Compound	Case	Functional	Remark	C_Q(¹¹⁵In) [MHz]
reduced-density amorphous InGaZnO4 (ρ = 4.75 g cm⁻³)	In atom (bonded to 5 O; 3.83 Å from the defect) at an O vacancy holding two H (charge +2; as one H on metal and a hydroxyl; the missing O was bonded to 1 In and 3 Zn; nearest metals Zn at 1.9 Å, In at 1.9 Å, Zn at 2.0 Å, Zn at 3.1 Å and Zn at 3.2 Å)	LAK on r2SCAN geometries	such values missed their lab check, which had only other elements; a learned potential made the glass	-95